First-principles data

r²SCAN run on (001)-oriented Ga₄SiO₈ surface (C2/m, #12), 7.5 Å film finished: VBM depth below vacuum = 7.0 eV
r²SCAN run on LaNiBN (P4/nmm), (100) surface, 7.4 Å film finished: WF = 2.9 eV
PBEsol run on (110)-oriented rocksalt plutonium monobismuthide surface, 11.1 Å film (remark: not the ground state) finished: DOS near E_F (about ±0.2 eV) = 5.399 states/eV per atom, electron spin polarization in an energy window around E_F = 93.21 %, maximum local spin moment = 5.148 μ_B
HSE06 run on MgGa₂HfO₆ (R3, #146) finished: computed band gap = 5.4 eV
HSE06 run on (110)-oriented HfAu₅Zn₄ surface (P4/mmm, #123), 6.6 Å film (remark: doubtful) finished: DOS near E_F (about ±0.2 eV) = 0.398 states/eV per atom
GAM run on PdCoSb₄ (P2₁/c, #14) finished: formation enthalpy = 0.1 eV/atom
PBEsol+DMFT run on (001)-oriented CoPt surface (P4/nmm, #129), 7.2 Å film finished: max. long-lived d moment (PM state) = 1.249 μ_B, max. instantaneous d moment = 1.785 μ_B, quasiparticle mass enhancement = 2.966
TASK run on NaO (sodium peroxide) (P6₃/mmc, #194), (112̄0) facet, 7.4 Å film (remark: doubtful: the result may have an error that comes from the set-up or the analysis) finished: computed band gap = 2.4 eV
HSE06+D3(BJ) run on TaNb₂WS₈ (R3m, #160), Cl_S defect (site 5 of 8), 1 in 24 finished: substitution energy = -0.5 eV
HSE12 run on CsCaMnCl₆ (C2, #5) (remark: doubtful) finished: hole conductivity effective mass (directional harmonic mean) = 7.162 m_0
r²SCAN run on PbO₂ (lead dioxide) (Pnma, #62), Br_O defect (4-fold site), 1 in 16 finished: DOS near E_F (about ±0.4 eV) = 0.082 states/eV per atom
HSE06+D3(BJ) run on Co₂AsTe₂ (P6₃/mmc, #194), 2D sheet, 2 layers (remark: doubtful) finished: WF = 5.0 eV
HSE06 run on Pd5Se8 (I-4m2), neutral Pd-on-Se antisite (3-fold site), 26-atom cell finished: DOS near E_F (about ±0.4 eV) = 0.298 states/eV per atom
MEAM (force field) run on MnCo5 (P4/mmm), (110) surface, 6.9 Å film finished: surface energy = 2.0 J/m^2
r²SCAN run on (112̄0)-oriented MgCdSe₂ surface (R3̄m, #166), 5.9 Å film finished: computed band gap = 0.0 eV
HSE06 run on Ba₃SrCu₂Si₄O₁₄ (Cm, #8) finished: v_t (polycrystal) = 3.148 km s⁻¹, elastic-constant Debye temperature T_D = 424.7 K
r2SCAN+SOC run on ThOsSi₃ (I4mm, #107) finished: DOS near E_F (about ±0.4 eV) = 0.328 states/eV per atom
r²SCAN run on Pb3CdSnS5 (R3m), (11-20) surface, 6.1 Å film finished: surface energy = 0.4 J/m^2
PBEsol run on In₂AuCoSb₂, (112̄0)-oriented film, about 9 Å thick (on the ordered crystal's own axes), with Sn for the outermost In finished: average nearest-neighbor distance = 2.597 Å, distance between the outermost atomic planes = 6.823 Å, substituent–host NN distance in the slab = 2.679 Å
LDA run on diamond cubic tin, Se_Sn defect, 1 in 32 (remark: doubtful: it includes the strain energy of another functional's geometry) finished: substitution energy = 0.6 eV
HSE06 run on TaSiC₂ (P4̄m2, #115), neutral C_Si defect, 32-atom cell finished: DOS near E_F (about ±0.4 eV) = 0.202 states/eV per atom
PBEsol+D3(BJ) run on Ga₂Al₂Te₅Se (P1, #1) finished: computed band gap = 0.8 eV
PBEsol run on Co₄Ni₄CuRu₅ (Pm, #6) finished: net magnetic moment μ = 0.3 μB per atom
DD-RSH-CAM run on Zn₈S₄Se₃Te (Pmm2, #25), neutral V_Se defect (site 1 of 2), 32-atom cell finished: computed widest gap in the density of states around E_F = 2.388 eV, computed E_gap (HOMO-LUMO) = 2.388 eV
HSE06 run on (001)-oriented Cs₂Po₅ surface (C2/m, #12), 5.3 Å film finished: VBM depth below vacuum = 3.6 eV
HSE06 run on B20 nickel monosilicide (P2₁3, #198), Rh_Si defect, 1 in 16 finished: DOS near E_F (about ±0.4 eV) = 0.227 states/eV per atom
r²SCAN run on Ta₄VGe₃ (I4/mcm, #140) finished: DOS near E_F (about ±0.4 eV) = 0.505 states/eV per atom
PBEsol run on westerveldite (iron arsenide), (001) facet, 8.9 Å film (remark: not the ground state; doubtful) finished: surface energy = 1.8 J/m^2
r²SCAN run on (101̄0)-oriented Mg₂PdGa₃ surface (P6₃/mmc, #194), 4.5 Å film finished: computed band gap = 0.0 eV
r²SCAN run on Ga₄SnSb₂Te (I4̄2m, #121), Cl_Te defect, 1 in 4 (remark: doubtful) finished: substitution energy = 0.6 eV
HISS run on anticotunnite lithium oxide, P_O defect, 12.5% P finished: computed widest gap in the density of states around E_F = 1.839 eV, computed E_gap (HOMO-LUMO) = 1.252 eV, net magnetic moment of the simulation cell (spin only) = 1 μ_B, maximum local spin moment = 0.466 μ_B; vs measured: undoped Li2O (Fm-3m): band gap = 8.0 eV (single crystal)
r2SCAN+rVV10 run on InVO4 (Cmcm), Ir substituting for In, 1 in 6 finished: computed widest gap in the density of states around E_F = 1.839 eV, computed E_gap (HOMO-LUMO) = 1.839 eV